First-principles data

A neutral vacant O site (VO) (6-fold site) in H2 Na1 O2 Rb1 (space group Pm) (36-atom cell, from the pure elements) was studied in vdW-DF2 (remark: doubtful: it includes the strain energy of another functional's geometry), where its energy of formation equals 3.70 eV. The (010) surface of monoclinic zirconia (space group P2₁/c) (13.1 Å film) was studied in DFT (PBE), where its surface energy equals 2.19 J/m². Experiment gives ZrO2 (monoclinic, P21/c) a mean surface energy of 1.9 J/m² (surface enthalpy, derived from experimental data).